Simulation summary

Calculations on TiNb2WN4 (Pmm2) with DFT (PBEsol) yield a cell volume per atom of 10.0 Å^3/atom.
With DFT-LDA, we obtain for orthorhombic PbCdSn$_{2}$Te$_{4}$ (lead cadmium tin telluride) (Pmmm, no. 47) a cell volume per atom of 29.8 Å^3/atom.
With HSE06 hybrid DFT, we obtain for rhombohedral HRbS (R3m, no. 160) a cell volume per atom of 27.5 Å^3/atom.
With DFT-LDA, we obtain for cubic Mo-Cu-Al compound Mo$_{6}$CuAl (Pm-3, no. 200) a cell volume per atom of 14.3 Å^3/atom.
Calculations on cubic NiZnAs (nickel zinc arsenide) (F-43m, no. 216) with mBEEF yield a cell volume per atom of 14.4 Å^3/atom.
Calculations on PbSnSSe (R-3m) (-1% biaxial strain in the (0001) plane) with r²SCAN+rVV10 yield a cell volume per atom of 26.2 Å^3/atom.
Calculations on orthorhombic ordered In$_{0.2}$Al$_{0.8}$P (Imm2, no. 44) with r2SCAN meta-GGA yield a cell volume per atom of 21.5 Å^3/atom.
Calculations on monoclinic Rh-Sn-Pb compound Rh$_{10}$SnPb (C2/m, no. 12) with BLYP yield a cell volume per atom of 16.4 Å^3/atom.
With mBEEF, we obtain for Ti6SnTe2 (P-62m) a cell volume per atom of 18.6 Å^3/atom.
With HSE06 hybrid DFT, we obtain for BeCu2GeTeSe3 (P1) a cell volume per atom of 21.7 Å^3/atom.
Calculations on orthorhombic Al$_{2}$GaInNSb$_{3}$ (Amm2, no. 38) with r2SCAN meta-GGA yield a cell volume per atom of 27.5 Å^3/atom.
Calculations on orthorhombic Sr$_{2}$SnO$_{4}$ (strontium tin oxide) (Cmce, no. 64) with MACE-MPA-0 (machine-learned potential) yield a cell volume per atom of 15.3 Å^3/atom.